{"compound": "pristine (100) face of TiN", "system": "ordered monolayer of the thiol C10H5F17S (R-SH → RS* + ½ H2, R = 1H,1H,2H,2H-perfluorodecyl), packing density 2.8 molecules/nm², 1 per supercell", "method": "r²SCAN+rVV10 on rev-vdW-DF2 geometries", "remark": "this kind of calculation missed its lab check; such changes were mostly too negative", "change in work function on coating [eV]": 1.68}
{"compound": "bare Mo(110)", "system": "ordered monolayer of the carboxylic acid C12H24O2 (R-COOH → RCOO* + ½ H2, R = undecyl), 4.09 molecules per nm², 2 per cell", "method": "rev-vdW-DF2", "remark": "this kind of calculation missed its lab check; such changes were mostly too negative; a carboxylate has bent over, and binds through its carbon too", "change in work function on coating [eV]": -0.75}